Computed values

(10-11)-oriented Co2Ni2Cu3 surface [R-3m, #166], 8.5 Å thick layer by PBEsol => net moment 0.68 μB per atom
BaVAs2O8 [C2/m, #12] by r2SCAN+SOC => theoretical band gap 0.60 eV
calcium nitride fluoride [Fd-3m, #227] by PET-MAD-S 1.6 (machine-learned potential) => bulk modulus 73 GPa
ZrMoAl6 [P4/mmm, #123] by PBEsol+U => density of states within about 0.4 eV of the Fermi level 0.252 states/eV per atom
Sc2MnRh3 [Cmmm], (100) surface, 4.4 Å film by LDA => net moment 0.74 μB per atom
La4Pd2Ag5 [P-1] by PBEsol => density of states within about 0.4 eV of the Fermi level 0.680 states/eV per atom
(0001)-oriented Nb3W surface [R-3m, #166], 4.6 Å thick layer by PBEsol => theoretical band gap 0.00 eV
PtNb2Se6 [C2/m, #12], neutral vacant Se site (site 1 of 3), 27-atom supercell, referenced to the pure elements by HSE06+D3(BJ) (remark: doubtful: it includes the strain energy of another functional's geometry) => defect formation energy 3.47 eV
PdCu3Au [Cm, #8] by EAM (force field) => shear modulus (Hill average) 28.16 GPa, Young's modulus (Hill average) 78.69 GPa, highest zone-centre vibration of the computed cell 207.5 cm⁻¹, energy of mixing from PdCu4 and PdAu4 in the I4/m structure -63.40 meV/atom, Poisson's ratio (Hill average) 0.397, longitudinal speed of sound in a polycrystal 3.703 km/s
TaMoB, (001) film, about 8 Å thick (on the ordered crystal's own axes), with W for the outermost Mo by r²SCAN => theoretical band gap 0.00 eV
LaNiAl [P21/c, #14], Sn incorporated on the Al sublattice, 1 out of 8 by HSE06 => density of states within about 0.4 eV of the Fermi level 0.417 states/eV per atom
Sc2GaAlN4 [P2/m, #10], In incorporated on the Al sublattice, 1 out of 4 by PBEsol => substitution energy 3.39 eV
(100)-oriented TiRh5 surface [Cmmm, #65], 7.6 Å thick layer by HSE06 => density of states within about 0.2 eV of the Fermi level 0.858 states/eV per atom
YGa3As2N2 [Pmm2] by r²SCAN => mean distance from As to its 3 nearest neighbours 2.496 Å
Y2Pd5Ge2 [P4/mmm, #123] by MACE-MPA-0 (machine-learned potential) => bulk modulus 114 GPa
Ag3CuIn8 [P422, #89], neutral vacant In site, 24-atom supercell, referenced to the pure elements by PBEsol => defect formation energy 0.86 eV